formula; symmetry; system; theory; remark; result; experiment
(100)-oriented tetragonal CeRh₂B₂C surface; I4/mmm, no. 139; 7.6 Å thick; r2SCAN; doubtful: the average over energy may be far from the value at the Fermi level itself, and can even change the other way; density of states within about 0.2 eV of the Fermi level 1.363 states/eV per atom; -
(10-11)-oriented rhombohedral Sn₄Bi₂P surface; R-3m, no. 166; 7.4 Å thick; PBEsol; doubtful; density of states within about 0.2 eV of the Fermi level 0.413 states/eV per atom; -
tetragonal Sc₄AgCu; P4/mmm, no. 123; -; r2SCAN; -; "lattice constant a 3.334 Å; lattice constant c 11.12 Å"; -
(101)-oriented tetragonal rutile tin dioxide surface; -; 5.3 Å thick; HSEsol; -; ionization energy 8.45 eV; SnO2 (P42/mnm): ionisation energy = 7.9 eV
orthorhombic Nb₂Pd; Fmmm, no. 69; -; LDA; -; density of states within about 0.4 eV of the Fermi level 0.766 states/eV per atom; -
(100)-oriented orthorhombic ZnAlNO surface; Pca2₁, no. 29; 11.0 Å thick; LDA; doubtful: it includes the strain energy of another functional's geometry; surface energy 1.74 J/m²; -
orthorhombic GdSI; Pmmn, no. 59; freestanding sheet, 2 ML; r²SCAN+D3(BJ); -; magnetic moment 2.33 μB per atom; -
Sc5Co4Sn; P4/mmm; (110) surface, 6.5 Å film; HSE06; -; density of states within about 0.2 eV of the Fermi level 0.386 states/eV per atom; -